Task: estimate the r²SCAN+rVV10 result for the reaction PH3(g) → PH2* + H* (dissociative adsorption; PH2 goes to the Si atom and H to the Ge atom) at neighbouring atoms of two dimers in one row (bare Si and bare Ge) on adsorbate-free Si(001)-(2×1) (surface cell area 2.36 nm²) (remark: a state with two lone dangling bonds may have a lower, spin-polarized form).
Answer: d(P-Si) of the new bond, product 2.27 Å and d(H-Ge) of the new bond, product 1.53 Å

Q: What does PBEsol + Boltzmann transport with a constant mean free path give for Al5Mo [R-3c] (r2SCAN structure) (remark: the same calculation in r2SCAN missed its lab check)?
A: The apparent carrier concentration from the magnitude of the mean Hall coefficient at 295 K is 1.67 ×10²² cm⁻³ and the Hall mobility μ$_{H}$ at 295 K per nanometer of mean free path is 1.74 cm²/(V s).

Q: What does transition-state theory on HSE06-D3(BJ)//r²SCAN+rVV10 give for the reaction [C6H4N3]* + RuO4 → [C6H4N3]O2RuO2* at a full inhibitor layer of benzotriazole (bound by benzotriazole + OH* → C6H4N3* + H2O; 2.1 per nm²) on a-SiO$_{2}$ (4.1 OH/nm²) (surface cell area 1.45 nm², p = 10 Pa) (remark: not checked against measurements; one patch of a glass that a learned potential made; the slab has a lower form; with estimated vibrations)?
A: The Arrhenius activation energy E$_{a}$ with the adsorbed state as initial state, T = 250 °C is 0.69 eV, the log k (base 10, k in s⁻¹) for the surface reaction from the adsorbed state at 250 °C is 5.4, the log10 k$_{r}$ (reverse reaction, k$_{r}$ in s⁻¹) at 250 °C is -4.2 and the log10(r$_{fwd}$ / s⁻¹) per site at 250 °C, reverse reaction neglected is -0.2.

Task: estimate the TASK on r²SCAN geometries result for F-43m 3C-SiC with P impurities filling 3.12% of the C sites (N_P = 1.5×10²¹ cm⁻³) (neutral dopants in a periodic supercell, undoped r2SCAN lattice parameters, without SOC) (remark: not checked against measurements).
Answer: penetration of the Fermi level into the rigid conduction band of the undoped host filled with as many electrons 0.688 eV and g(E$_{F}$) of the undoped host in the rigid-band model at equal electron concentration 3.7e+21 per eV per cm³

Task: estimate the detailed balance with unit sticking on optB88-vdW//rev-vdW-DF2 result for CH3I adsorbed on Ni-terminated δ-Ni2Si(100) (axes b < a < c) (remark: the same calculation in rev-vdW-DF2 missed its lab check on binding energies).
Answer: log10 k$_{des}$(200 °C) in s⁻¹ 4.4, log10 k$_{des}$(300 °C) in s⁻¹ 6.2 and log10 k$_{des}$(400 °C) in s⁻¹ 7.5

Task: estimate the r²SCAN result for the prismatic stacking fault (PSF) on the (11$\bar{2}$0) plane of hexagonal BeO [P6$_{3}$mc, No. 186] (one half-crystal displaced by 1/2[1$\bar{1}$01] relative to the other).
Answer: dilatation normal to the fault plane 0.148 Å

Q: What does ωB97M-V//ωB97X-D3(BJ) give for gas-phase cleavage of the parent ion TiF(OH)$_{3}$⁺ into the fragment ion Ti(OH)$_{3}$⁺ and atomic F (remark: not checked against measurements)?
A: The 0 K dissociation energy is 2.26 eV.

Task: estimate the harmonic transition-state theory on optB88-vdW//rev-vdW-DF2 result for the reaction Ir(C2H4)2(Cp)* → Ir(C2H4)2* + (Cp)* on Al/Ir-terminated IrAl(110) (remark: the same calculation in rev-vdW-DF2 missed its lab check on barriers; the path may rise further; a lower path, on which other bonds change too, may exist; only an estimate, as no saddle converged).
Answer: log10(k$_{f}$/s⁻¹) at 200 °C -3.9, log10(k$_{f}$/s⁻¹) at 300 °C -1.2, log10(k$_{f}$/s⁻¹) at 400 °C 0.7, log10 k$_{b}$ (s⁻¹ per site, unit coverages) at 300 °C -17.6 and log10 of the reaction probability per gas-surface collision at 300 °C -12.8